Calculated properties

## dititanium oxide (P42/mnm), in the Zr2O lattice
r²SCAN results
average distance from the Ti site to its 3 nearest neighbors: 2.286 angstrom